r2SCAN run on rhombohedral HfTi4Mo3(01-18) surface (space group R-3m) finished: surface energy γ = 2.21 J m⁻²
r2SCAN run on cubic Zr6Al2N(311) surface (space group Fm-3m) finished: surface energy γ = 1.84 J m⁻²
PBEsol run on orthorhombic Mo6B5(100) surface (space group Amm2) finished: surface energy γ = 3.54 J m⁻²
r2SCAN run on Sc3AlTa4O16 (space group P-1), (010) surface finished: surface energy γ = 1.15 J m⁻²
r2SCAN run on trigonal AlSi3C3N(11-20) surface (space group P3m1) finished: surface energy γ = 2.78 J m⁻²
r2SCAN run on AgIr3O8 (space group Immm), (301) surface finished: surface energy γ = 1.08 J m⁻²
r2SCAN run on tetragonal Cr2AlSi3(103) surface (space group P4mm) finished: surface energy γ = 2.08 J m⁻²
r2SCAN run on monoclinic Na2BiSbSe4(121) surface (space group P2_1/m) finished: surface energy γ = 0.27 J m⁻²